When Sc5O6 in C2/m is calculated with r²SCAN, the lowest principal value of ρe-ph at room temperature from the r2SCAN functional is 27.03 μΩ cm.
When Hg₃InS₄ in No. 121 is calculated with r²SCAN, the lowest principal value of ρe-ph at room temperature from the r2SCAN functional is 78.35 μΩ cm, the r2SCAN electrical resistivity anisotropy ratio (max/min) is 1.03, the r2SCAN electron-phonon resistivity at 77 K in the Ziman approximation is 13.02 μΩ cm, the r2SCAN phonon-limited TCR at room temperature is 0.362 % per K, the Drude relaxation time at room temperature (r2SCAN) is 7.0 fs and the plasma energy ħω_p (r2SCAN) is 2.97 eV.